## SnC6Si (Amm2, no. 38), uniaxial strain ∥ [010]: +1%
mBEEF results
n at 193 nm: 1.032
k at 193 nm: 0.918

## Mg4IrPtAl2 (P-6m2, no. 187), at p = 6 GPa
GGA-PBEsol results
remark: doubtful: two programs disagree under PBEsol
n at 193 nm: 1.337

## PdPt3Ge8 (Pm-3m, no. 221)
GGA-PBEsol results
n at 193 nm: 1.296
k at 193 nm: 2.693

## Ga4AlP5 (I-4m2), at 6 GPa
HSE06 hybrid DFT results
remark: doubtful
n at 193 nm: 2.170